[HSE06] Si (silicon), substitutional C complexed with substitutional Au (CSi–AuSi), charge -1, spin 1, about C3v symmetry, nucleus: Au with 1 C at 2.26 Å and 3 Si at 2.46 to 2.47 Å, part of the defect and with the most spin (remark: transition-metal guests' couplings missed their lab check; the orbital term is left out, and may be large): isotropic HFCC of gold-197 = -38.6 MHz, ¹⁹⁷Au hyperfine anisotropy parameter (A∥ − a_iso)/2 = -7.67 MHz